DFT results

1. atomic H on mixed-terminated (Al/Ir) IrAl(110) precovered with 2.9 CH₂CHCH₂ species per nm², A = 1.02 nm²: rev-vdW-DF2 (remark: this method missed its lab check on clean surfaces) ΔE_form, H₂(g) reference -0.67 eV, ΔE_ads relative to the clean surface (positive = weaker adsorption) -0.05 eV
2. zirconium mononitride (Fm3̄m, No. 225), germanium at the zirconium position (Ge_Zr), chemical-potential range limited by precipitation of the pure elements or by vacancies forming spontaneously, without other compounds as competing phases: PBEsol on r2SCAN geometries (remark: not checked against measurements) Ge impurity formation energy in the Zr-rich limit, referenced to bulk Ge 4.89 eV, Ge impurity formation energy in the N-rich limit, referenced to bulk Ge 1.91 eV
3. zinc telluride, manganese at an interstitial site (Mnᵢ): r2SCAN+rVV10 with HSE06 band edges (remark: a lower state may be missing; the guest may have taken a host atom's site; such peaks were too low in GaN) vertical emission energy for radiative hole capture by the 0 state 1.20 eV
4. ferroelectric orthorhombic hafnium dioxide, pair made of yttrium at the hafnium position and zirconium at the hafnium position (Y_Hf–Zr_Hf), charge 0, spin 1/2, about C1 symmetry, nucleus: Y with 7 O at 2.15 to 2.43 Å, part of the defect, 4.67 Å from the atom with the most spin: PBEsol on HSE06 geometries (remark: the electron may be partly the host's own) integrated spin magnetization in the atom's Voronoi volume 0.004 electrons
5. *HCOOH → *CHOH + *O on CH₂CHCH₂*-precovered Ru(0001), 2.9 CH₂CHCH₂* nm⁻², A = 1.02 nm²: RPBE//rev-vdW-DF2 (remark: an adsorbed state may be short-lived) transition-state energy relative to the separately adsorbed products 0.97 eV
6. amorphous phase of In-Ga-Zn-O with 3:1:2 cation stoichiometry, O atom (bonded to 1 In, 1 Ga and 1 Zn; 2.86 Å from the defect) at an O vacancy (charge +2; the missing O was bonded to 1 In, 2 Ga and 1 Zn; nearest metals Zn at 2.2 Å, Ga at 2.3 Å, Ga at 2.4 Å, In at 2.5 Å and Zn at 3.4 Å): r2SCAN (remark: such values missed their lab check; a learned potential made the glass) C_Q(¹⁷O) 4.96 MHz, η (EFG) 0.54
7. amorphous phase of In-Ga-Zn-O with 2:1:1 cation stoichiometry, O atom (bonded to 1 In, 1 Ga and 1 Zn; 3.76 Å from the defect) at an O vacancy holding one H (charge -1; as H on metal; the missing O was bonded to 3 In and 1 Zn; nearest metals In at 1.8 Å, In at 2.1 Å, Zn at 2.2 Å, In at 2.3 Å and Ga at 3.2 Å): r2SCAN (remark: not checked against measurements; a learned potential made the glass; it may ionize in a larger cell; metals trap two of the electrons, and in HSE06 such forms are almost never as stable as charge +1; without the cell's charged background, about 0.2 eV higher per unit of positive charge; with the core hole its sign may differ) O 1s BE shift (initial state only) vs. mean O BE of the defect-free film -0.40 eV, initial-state ΔBE(O 1s) vs. the same atom without the defect -0.06 eV
8. rutile GeO₂:Ti (P42/mnm) with Ti_Ge on 2.08% of Ge sites, 7.5×10²⁰ cm⁻³, neutral dopants arranged periodically, fixed undoped r2SCAN cell, without spin-orbit interaction: r2SCAN (remark: not checked against measurements) cell volume times rms matrix element of the dopant potential between conduction states separated by 0.62 Å⁻¹ and lying 1.07 eV from the band edge 55 eV Å³